Computed values

formula & system & functional & remark & result \\
\hline
interstitial F at the coincidence interface of Al-terminated θ-CuAl2(001) with two sheets of graphene & solute coverage of one atom per 1.08 nm², surface unit cells matched 3:20, relative rotation 15°, 3.5% and -0.4% strain on graphene & rev-vdW-DF2 & not checked against measurements; an idealized interface, with no sites tried inside the graphene & minimum segregation energy over all sites, referenced to an interstitial site in bulk CuAl$_2$ (negative = attractive) -1.07 eV \\
interstitial F at the metastable form of the Σ5 (310)[001] symmetric tilt grain boundary in θ-CuAl2 & solute in its most stable interstitial site, area per solute 0.91 nm² & r²SCAN & not checked against measurements & energy change on segregation from an interstitial site in bulk CuAl$_2$ (negative if energetically favourable) -0.78 eV \\
interstitial B at the metastable form of the coincidence interface of Al-terminated θ-CuAl2(001) with Ta-terminated WC-type TaN(0001) & solute coverage 1 atom per 1.08 nm², 3:15 coincidence cell, 15° rotation, TaN strained 0.1% and -3.7% & r²SCAN & not checked against measurements; an idealized interface, with no sites tried inside the TaN; the clean interface may be only metastable & minimum segregation energy over all sites, referenced to an interstitial site in bulk CuAl$_2$ (negative = attractive) -1.38 eV \\
interstitial F at the coincidence interface of Al-terminated θ-CuAl2(001) with O-terminated α-quartz SiO2(0001) & energetically preferred interstitial site, solute coverage of one atom per 1.08 nm², surface unit cells matched 3:5, relative rotation 15°, 3.5% and -0.4% strain on SiO$_2$ & r²SCAN & not checked against measurements; an idealized interface, with no sites tried inside the SiO2; the partner has distorted & energy change on segregation from an interstitial site in bulk CuAl$_2$ (negative if energetically favourable) -1.84 eV \\